formula  space group  theory  remark  result
MgMoO$_{4}$ (magnesium molybdate)  P2$_{1}$/c  PBEsol  doubtful  m$_{h}$* (harmonic average over directions) 3.654 mₑ
Cs4Na3LiSe4  I-42m  LDA  -  m$_{h}$* (harmonic average over directions) 0.948 mₑ; formation energy referenced to the P4/nmm phases of CsNaSe and CsLiSe 9.344 meV atom⁻¹
MgCdSn2P2As2  P1  PBEsol  -  m$_{h}$* (harmonic average over directions) 0.121 mₑ; G$_{VRH}$ 25.08 GPa; Hill Young's modulus E$_{H}$ 65.67 GPa; highest zone-center phonon frequency of the computed cell 352.4 cm^-1; formation energy referenced to the Cc phases of MgSnPAs and CdSnPAs -0.211 meV atom⁻¹; Hill-averaged Poisson ratio 0.309
Hg$_{2}$PbSTe$_{3}$Zn  Pmm2  PBEsol  -  m$_{h}$* (harmonic average over directions) 1.040 mₑ; highest zone-center phonon frequency of the computed cell 216.5 cm^-1; formation energy referenced to the Pmm2 phases of PbHg$_{2}$ZnTe$_{4}$ and PbHg$_{2}$ZnS$_{4}$ 10.26 meV atom⁻¹
ordered RbCl$_{0.25}$Br$_{0.75}$  Pm-3m  PBEsol  -  m$_{h}$* (harmonic average over directions) 1.367 mₑ; G$_{VRH}$ 7.24 GPa; Hill Young's modulus E$_{H}$ 18.60 GPa; elastic tensor component C$_{11}$ 34.44 GPa; elastic tensor component C$_{12}$ 4.40 GPa
Pb$_{4}$S$_{3}$SnTe$_{2}$  Imm2  HSE06  -  m$_{h}$* (harmonic average over directions) 0.139 mₑ
Cs2HgS2  I4/mmm  PBEsol  -  m$_{h}$* (harmonic average over directions) 1.224 mₑ; G$_{VRH}$ 3.93 GPa; Hill Young's modulus E$_{H}$ 10.80 GPa; elastic tensor component C$_{11}$ 21.43 GPa; elastic tensor component C$_{12}$ 12.84 GPa
FeAs2O  Pmc21  r2SCAN+D3(BJ)  -  m$_{h}$* (harmonic average over directions) 4.104 mₑ; largest atomic spin magnetic moment 3.181 Bohr magnetons
AlAuS$_{2}$  Pccm  optB88-vdW  -  m$_{h}$* (harmonic average over directions) 0.317 mₑ; G$_{VRH}$ 16.69 GPa; Hill Young's modulus E$_{H}$ 41.84 GPa; Hill-averaged Poisson ratio 0.253
F$_{2}$SeSr$_{2}$  I4/mmm  HLE17  -  m$_{h}$* (harmonic average over directions) 1.052 mₑ
Mg$_{3}$N$_{6}$Ti$_{2}$Zr  C2/m  PBEsol  -  m$_{h}$* (harmonic average over directions) 0.424 mₑ; G$_{VRH}$ 148.6 GPa; Hill Young's modulus E$_{H}$ 358.1 GPa; highest zone-center phonon frequency of the computed cell 682.9 cm^-1; formation energy referenced to the R-3m phases of MgTiN$_{2}$ and MgZrN$_{2}$ 22.20 meV atom⁻¹; Hill-averaged Poisson ratio 0.205
Au$_{2}$MgO$_{4}$  I4$_{1}$/a  PBEsol  doubtful: two programs disagree under PBEsol  m$_{h}$* (harmonic average over directions) 0.880 mₑ
C$_{2}$KS$_{2}$  I4/mmm  optB88-vdW  -  m$_{h}$* (harmonic average over directions) 1.188 mₑ; G$_{VRH}$ 7.43 GPa; Hill Young's modulus E$_{H}$ 18.86 GPa; Hill-averaged Poisson ratio 0.269; polycrystalline P-wave velocity 3.616 km s⁻¹
CdKNaTe$_{2}$  I-4m2  vdW-DF3-opt1  -  m$_{h}$* (harmonic average over directions) 0.270 mₑ; G$_{VRH}$ 5.11 GPa; Hill Young's modulus E$_{H}$ 14.16 GPa; elastic tensor component C$_{11}$ 40.55 GPa; elastic tensor component C$_{12}$ 11.06 GPa
YAlO3  P21/m  r2SCAN  -  m$_{h}$* (harmonic average over directions) 1.907 mₑ
Mg$_{3}$SSe$_{2}$Te$_{3}$Zn$_{3}$  Pm  LDA  doubtful  m$_{h}$* (harmonic average over directions) 0.357 mₑ
ordered MgSe$_{0.5}$Te$_{0.5}$  P4/mmm  PBEsol  doubtful  m$_{h}$* (harmonic average over directions) 0.313 mₑ
Ga$_{3}$InN$_{6}$Sc$_{2}$  P-3m1  PBEsol  -  m$_{h}$* (harmonic average over directions) 0.719 mₑ; G$_{VRH}$ 105.2 GPa; Hill Young's modulus E$_{H}$ 270.8 GPa; elastic tensor component C$_{11}$ 400.4 GPa; elastic tensor component C$_{12}$ 140.8 GPa
Ba$_{2}$V$_{2}$O$_{7}$ (barium pyrovanadate)  C2/m  vdW-DF2  -  m$_{h}$* (harmonic average over directions) 3.022 mₑ; highest zone-center phonon frequency of the computed cell 847.9 cm^-1
BaLi$_{2}$O$_{2}$  P-3m1  r2SCAN  doubtful  m$_{h}$* (harmonic average over directions) 1.638 mₑ
CsO$_{2}$RbZn  I4mm  N12  doubtful  m$_{h}$* (harmonic average over directions) 2.110 mₑ
N$_{2}$OSiTi  I4mm  PBEsol  -  m$_{h}$* (harmonic average over directions) 0.714 mₑ
Ag$_{2}$CaSSiTe$_{3}$  Cm  BEEF-vdW  -  m$_{h}$* (harmonic average over directions) 0.566 mₑ
Hg$_{3}$S$_{4}$Se$_{2}$Zn$_{3}$  Cm  OFR2  -  m$_{h}$* (harmonic average over directions) 0.162 mₑ